Computed values

Task: estimate the r2SCAN+D3(BJ)-ATM result for GeSiN2O [P2_1, #4].
Answer: atomic volume 13 Å^3/atom